{"compound": "TiNb₃Al₂C₂", "space_group": "P3m1, #156", "method": "DFT (r2SCAN)", "reflectance (λ = 450 nm) [%]": 46, "reflectance (λ = 550 nm) [%]": 43, "reflectance (λ = 633 nm) [%]": 46, "reflectance (λ = 650 nm) [%]": 47}
{"compound": "ScTiRh6", "space_group": "P4/mmm", "method": "DFT (r2SCAN)", "reflectance (λ = 450 nm) [%]": 57, "reflectance (λ = 550 nm) [%]": 66, "reflectance (λ = 633 nm) [%]": 66, "reflectance (λ = 650 nm) [%]": 67}